When ErP (Fm-3m) is measured, the ordered moment is 5.7 μB (for Er). We ran DFT (PBEsol) on NaCl-type ErP (remark: not the ground state) and found that its average DOS within approximately ±0.2 eV of the Fermi level is 3.733 states/eV per atom, its ⟨v_F⟩ is 0.657 10⁵ m/s, its spin polarization near the Fermi level is -91.57 % and its highest spin magnetic moment among all atomic sites is 2.673 Bohr magnetons.

When tetragonal MgAl₂Se₄ in I4̄ is calculated with hybrid DFT (HSE06), the lattice parameter along the a axis is 8.165 Å, the b-axis lattice constant is 10.73 Å, the c is 5.773 Å, the mass density is 3.659 g cm⁻³ and the mean NN distance is 2.422 Å.

When CoTiO3 in R-3 is calculated with PBEsol+DMFT (remark: not the ground state), the largest persistent d-electron local moment in the paramagnet is 2.824 Bohr magnetons and the largest equal-time local magnetic moment of any d shell is 2.858 Bohr magnetons.

When monoclinic TiMo₃SSe₇ in Cm (at 4 GPa) is calculated with rev-vdW-DF2, the mean atomic volume is 19.0 Å³ per atom.

When monoclinic ordered GaSe₀.₅S₀.₅ in P2/m (uniaxial strain ∥ [010]: -0.5%) is calculated with DFT (PBEsol), the lattice parameter along the a axis is 4.550 Å, the b-axis lattice constant is 3.738 Å, the c is 9.908 Å, the mass density is 4.937 g cm⁻³, the mean NN distance is 2.393 Å and the min. Ga–1NN distance is 2.368 Å.

We ran DFT (r2SCAN) on Zr3TaC2N2 in R-3m (-1% biaxial strain in the (0001) plane) and found that its lattice parameter along the a axis is 3.210 Å, its c is 32.00 Å, its mass density is 8.838 g cm⁻³, its mean NN distance is 2.269 Å, its min. Zr–1NN distance is 2.278 Å and its d_max from Zr to its first coordination shell is 2.319 Å.

When rhombohedral SrTiH₄ in R3̄m (at 2 GPa) is calculated with PBEsol+DMFT, the largest persistent d-electron local moment in the paramagnet is 0.569 Bohr magnetons, the largest equal-time local magnetic moment of any d shell is 1.770 Bohr magnetons and the mass enhancement m*/m is 1.639.

We ran vdW-DF2 on Rh2CoGe in I4/mmm and found that its mean atomic volume is 14.6 Å³ per atom.